DFT results

r2SCAN meta-GGA gives the (100) surface of RhSnTe [P21/c] (11.8 Å film) a CBM depth below vacuum of 4.86 eV.